Calculated properties

Task: estimate the r2SCAN result for a neutral As vacancy (site 1 of 2) in Ga6SbAs5 (P31m) (36-atom cell, from the pure elements) (remark: doubtful).
Answer: defect formation enthalpy ΔHf 3.14 eV